First-principles data

Task: estimate the HISS result for a Ge dangling bond (backed by three Ge) near the interface of HfO2 on Ge(001) (0.6 Å into the Ge from interface 1, the upper (001) face of Ge against HfO2, total charge 0, reaction: Ge• + H2O → Ge-OH + H) (remark: one path at one site in one model; the released atom ends up bonded, not free; may include a change elsewhere in the stack; not checked against measurements).
Answer: E$_{TS}$ − E$_{IS}$ 0.92 eV

Task: estimate the RPBE result for an interfacial O vacancy in the SiO$_2$/Si(001) model 3 (5.7 Å into the amorphous SiO2 from interface 1, total charge 0, reaction: Si-Si + NH3 → Si-NH2 + H-Si) (remark: one path at one site in one model; an end point may not be fully relaxed; may include a change elsewhere in the stack; more than one step, with one saddle converged; the path dips below its start; not checked against measurements).
Answer: E$_{TS}$ − E$_{IS}$ 1.67 eV

Q: What does DFT-HSE06 give for a Si-centred dangling bond with mixed Si₂Ge back-bonding in HfO$_2$/SiO$_2$/Si$_{0.5}$Ge$_{0.5}$(001) strained to Si (0.6 Å into the Si0.5Ge0.5 from interface 4, the lower (001) face of Si0.5Ge0.5 against SiO2, total charge +1, reaction: Si-H + H in a bond of the channel → bare Si + H2) (remark: one path at one site in one model; this method missed its lab check)?
A: The E$_{TS}$ − E$_{IS}$ is 0.73 eV, the E$_a$,rev is 0.34 eV and the reaction energy is 0.39 eV.

Q: What does HISS give for the •Ge≡Ge3 defect near the GeO$_2$/Ge(001) interface (1.5 Å into the Ge from interface 2, total charge -1, reaction: Ge-H + H in a bond of the channel → bare Ge + H2) (remark: one path at one site in one model; the bonds that change differ from those named; may include a change elsewhere in the stack; not checked against measurements)?
A: The E$_{TS}$ − E$_{IS}$ is 1.68 eV.

Task: estimate the r2SCAN+rVV10 result for a near-interface V_O for SiO$_2$ on polar 4H-SiC faces, model 3 (0.6 Å into the amorphous SiO2 from interface 2, the C face, (000-1), of 4H-SiC against SiO2, total charge 0, reaction: Si-C + H2O → Si-OH + H-C) (remark: one path at one site in one model; the bonds that change differ from those named; may include a change elsewhere in the stack; not checked against measurements).
Answer: E$_{TS}$ − E$_{IS}$ 3.01 eV, E$_a$,rev 3.15 eV and reaction energy -0.14 eV

Task: estimate the r2SCAN+rVV10 result for a Si dangling bond (backed by two Si and one Ge, a model of the Pb1 centre) near the interface of SiO$_2$ on fully strained Si$_{0.5}$Ge$_{0.5}$(001) (a$_∥$ = a_Si) (1.0 Å into the Si0.5Ge0.5 from interface 1, total charge 0, reaction: Si• + H2O → Si-OH + H) (remark: one path at one site in one model; the released atom ends up bonded, not free; an end point may not be fully relaxed; not checked against measurements).
Answer: E$_{TS}$ − E$_{IS}$ 1.74 eV

Task: estimate the RPBE result for a regular silicon-silicon bond near the interface of SiO$_2$ on Si$_{0.75}$Ge$_{0.25}$(001) biaxially strained to match silicon (1.5 Å into the Si0.75Ge0.25 from interface 1, total charge 0, reaction: Si-Si + H2 → Si-H + H-Si) (remark: one path at one site in one model; not checked against measurements).
Answer: E$_{TS}$ − E$_{IS}$ 1.01 eV, E$_a$,rev 1.29 eV and reaction energy -0.28 eV

Task: estimate the DFT-HSE06 result for a dangling bond on an N atom bonded to two Ga and one Al, near SiO$_2$/polar-Al$_{0.25}$Ga$_{0.75}$N interfaces (0.8 Å into the Al0.25Ga0.75N from interface 2, the N face, (000-1), of Al0.25Ga0.75N against SiO2, total charge 0, reaction: N-H + H′2 → N-H′ + HH′) (remark: one path at one site in one model; not checked against measurements).
Answer: E$_{TS}$ − E$_{IS}$ 2.23 eV, E$_a$,rev 2.23 eV and reaction energy 0.00 eV

Q: What does HSE06+D3(BJ) give for an ordinary O atom close to the interface between amorphous Al$_2$O$_3$ and the underlying SnO(001) (6.0 Å into the amorphous Al2O3 from interface 1, total charge +1, reaction: O-H → H on another O, sought towards the channel's middle) (remark: one path at one site in one model; not checked against measurements)?
A: The E$_{TS}$ − E$_{IS}$ is 0.63 eV.

Q: What does HISS give for V_O near the a-SiO$_2$/β-Ga$_2$O$_3$(-201) interface (5.1 Å into the amorphous SiO2 from interface 1, total charge 0, reaction: Si-Si + a free H atom → Si• + H-Si, or a bridge of H) (remark: one path at one site in one model; not checked against measurements)?
A: The E$_{TS}$ − E$_{IS}$ is 0.06 eV, the E$_a$,rev is 1.40 eV and the reaction energy is -1.33 eV.

Task: estimate the RPBE result for an O vacancy near the interface of amorphous Al2O3 on ZnO(11-20) (5.5 Å into the ZnO from interface 1, total charge 0, reaction: the O vacancy + H2 → 2 H on its cations) (remark: one path at one site in one model; not checked against measurements).
Answer: E$_{TS}$ − E$_{IS}$ 0.58 eV, E$_a$,rev 1.31 eV and reaction energy -0.73 eV

Task: estimate the DFT-HSE06 result for near-interface trivalent silicon (two Si back bonds, one O back bond), Al$_2$O$_3$ on Si(001) (0.6 Å into the Si from interface 1, the upper (001) face of Si against Al2O3, total charge -1, reaction: Si-H + H in a bond of the channel → bare Si + H2) (remark: one path at one site in one model; the bonds that change differ from those named; this method missed its lab check).
Answer: E$_{TS}$ − E$_{IS}$ 1.18 eV, E$_a$,rev 1.05 eV and reaction energy 0.13 eV

Task: estimate the DFT-r2SCAN result for oxygen vacancy near the a-Al$_2$O$_3$/a-SiO$_2$ interface (2.1 Å into the amorphous Al2O3 from interface 1, total charge +2, reaction: H in the O vacancy + H on a nearby anion → the vacancy + H2) (remark: one path at one site in one model; an end point may not be fully relaxed; may include a change elsewhere in the stack; the reactants have a lower arrangement; not checked against measurements).
Answer: E$_{TS}$ − E$_{IS}$ 0.99 eV and reaction energy -0.07 eV

Q: What does r2SCAN+rVV10 give for a regular Hf-O bond in the interfacial region of orthorhombic HfO$_2$(100) on amorphous SiO$_2$ (0.6 Å into the orthorhombic HfO2 from interface 1, total charge 0, reaction: Hf-O + HF → Hf-F + H-O) (remark: one path at one site in one model; not checked against measurements)?
A: The E$_{TS}$ − E$_{IS}$ is 0.43 eV, the E$_a$,rev is 0.47 eV and the reaction energy is -0.04 eV.

Task: estimate the DFT-r2SCAN result for an ordinary Al-O bond near the interface of Al$_2$O$_3$ with 4H-SiC(0001) (1.3 Å into the amorphous Al2O3 from interface 1, the Si face, (0001), of 4H-SiC against Al2O3, total charge 0, reaction: Al-O + H2O → Al-OH + H-O) (remark: one path at one site in one model; an end point may not be fully relaxed; not checked against measurements).
Answer: E$_{TS}$ − E$_{IS}$ 1.22 eV, E$_a$,rev 0.21 eV and reaction energy 1.00 eV

Q: What does DFT-r2SCAN give for a near-interface Ga dangling bond backed by three N, SiO$_2$ on the polar faces of GaN (0.7 Å into the GaN from interface 1, the Ga face, (0001), of GaN against SiO2, total charge 0, reaction: Ga• + HCl → Ga-Cl + H) (remark: one path at one site in one model; the released atom ends up bonded, not free; an end point may not be fully relaxed; more than one step, with one saddle converged; the path dips below its start; not checked against measurements)?
A: The E$_{TS}$ − E$_{IS}$ is 0.79 eV.

Task: estimate the DFT-r2SCAN result for an O vacancy close to the SiO$_2$/Si$_{0.25}$Ge$_{0.75}$(001) interface, with unstrained Si$_{0.25}$Ge$_{0.75}$ (0.1 Å into the Si0.25Ge0.75 from interface 1, total charge 0, reaction: Si-Si + H2 → Si-H + H-Si) (remark: one path at one site in one model; may include a change elsewhere in the stack; the reactants have a lower arrangement; not checked against measurements).
Answer: E$_{TS}$ − E$_{IS}$ 2.17 eV and reaction energy 0.17 eV

Task: estimate the DFT-r2SCAN result for a threefold-coordinated Ga with a dangling bond, bonded to two Sb and one O, near the interface of Al$_2$O$_3$ on the Ga-terminated GaSb(001) surface (0.2 Å into the GaSb from interface 1, the upper cation-terminated (001) face of GaSb against Al2O3, total charge 0, reaction: Ga• + H2O → Ga-OH + H) (remark: one path at one site in one model; more than one step, with one saddle converged; the released atom ends up bonded, not free; the reactants have a lower arrangement; not checked against measurements).
Answer: E$_{TS}$ − E$_{IS}$ 0.41 eV

Task: estimate the DFT-HSE06 result for an As dangling bond (backed by one Al, one Ga and one In) near the interface of Al2O3 on As-terminated In0.5Ga0.5As(001) (1.1 Å into the In0.5Ga0.5As from interface 1, the upper As-terminated (001) face of In0.5Ga0.5As against Al2O3, total charge 0, reaction: among the atoms of As-H + HF, a step that breaks As-H, Al-O and F-H and forms As-As, O-Al, O-Al, Al-O, Al-O and H-H) (remark: one path at one site in one model; a more direct path may be much lower; an end point may not be fully relaxed; may include a change elsewhere in the stack; not checked against measurements).
Answer: E$_{TS}$ − E$_{IS}$ 0.11 eV and E$_a$,rev 1.52 eV

Task: estimate the DFT-r2SCAN result for a near-interface Si DB (back bonds to 2 Si + 1 O) in HfO$_2$/SiO$_2$/Si(001) model 2 (0.5 Å into the Si from interface 1, the upper (001) face of Si against SiO2, total charge 0, reaction: Si• + H2O → Si-OH + H) (remark: one path at one site in one model; the released atom ends up bonded, not free; not checked against measurements).
Answer: E$_{TS}$ − E$_{IS}$ 0.38 eV, E$_a$,rev 2.07 eV and reaction energy -1.69 eV

Q: What does RPBE give for an O dangling bond (backed by three Hf) near the interface of amorphous HfO2 on monolayer MoS2 (1.8 Å into the amorphous HfO2 from interface 1, total charge 0, reaction: O-H → bare O + H on a nearby anion) (remark: one path at one site in one model; not checked against measurements)?
A: The E$_{TS}$ − E$_{IS}$ is 0.77 eV, the E$_a$,rev is 1.17 eV and the reaction energy is -0.40 eV.

Task: estimate the DFT-r2SCAN result for a C dangling bond (backed by three C) near the interface of SiO2 on diamond(111) (0.7 Å into the diamond from interface 1, total charge 0, reaction: C• + H2 → C-H + H) (remark: one path at one site in one model; not checked against measurements).
Answer: E$_{TS}$ − E$_{IS}$ 0.55 eV, E$_a$,rev 0.45 eV and reaction energy 0.10 eV

Task: estimate the DFT-r2SCAN result for a vacant oxygen site near the boundary between the Al$_2$O$_3$ overlayer and arsenic-terminated GaAs(001) (5.9 Å into the amorphous Al2O3 from interface 1, the upper As-terminated (001) face of GaAs against Al2O3, total charge +1, reaction: H in the O vacancy → the vacancy + H on a nearby anion) (remark: one path at one site in one model; may include a change elsewhere in the stack; not checked against measurements).
Answer: E$_{TS}$ − E$_{IS}$ 2.68 eV

Q: What does HISS give for missing N atom near the interface of an Al$_2$O$_3$ film on Al$_{0.25}$Ga$_{0.75}$N(0001) (6.1 Å into the Al0.25Ga0.75N from interface 2, the N face, (000-1), of Al0.25Ga0.75N against Al2O3, total charge +1, reaction: the N vacancy + H2 → 2 H on its cations) (remark: one path at one site in one model; the H2 is bound to the site; the start is hardly a minimum; more than one step, with one saddle converged; not checked against measurements)?
A: The E$_{TS}$ − E$_{IS}$ is 0.04 eV.